Computed values

tantalum nitride TaN (P-6m2, no. 187), cleavage along a (10-10) plane doped with Mo at Ta sites, WC structure type, 2.95 Mo/nm² = 1 per 4 primitive 2D cells, no net cell charge, interplanar spacing at the cut 1.70 Å, terminations N and Ta on the two faces by r2SCAN (remark: not checked against measurements; r2SCAN probably overstates the clean faces' magnetism) => rigid ΔW_sep per Mo atom (doped minus pure crystal) -1.45 eV, ideal cleavage strength (rigid separation) 58.2 GPa, relative shift of the maximum traction from the pure-crystal value -7.5 %